Simulation summary

Crystal  Space group  Theory  Share of the lattice thermal conductivity that is tunnelling between modes at 300 K by the Boltzmann equation in r2SCAN [%]  Ratio of the best direction's lattice thermal conductivity to the worst's at 300 K by the Boltzmann equation in r2SCAN  Lattice thermal conductivity in its worst direction at 300 K by the Boltzmann equation in r2SCAN [W/(m K)]  Mean width of the phonons, as a share of their frequency, at 300 K by the Boltzmann equation in r2SCAN [%]  Mean lattice thermal conductivity at 300 K by the Boltzmann equation in r2SCAN [W/(m K)]
PdBr2  P21/c  Boltzmann equation in r²SCAN+rVV10  4.56  2.12  0.93  1.47  1.42
AlSbO4  P2/c  Boltzmann equation in r²SCAN  1.19  1.35  21.05  0.67  24.37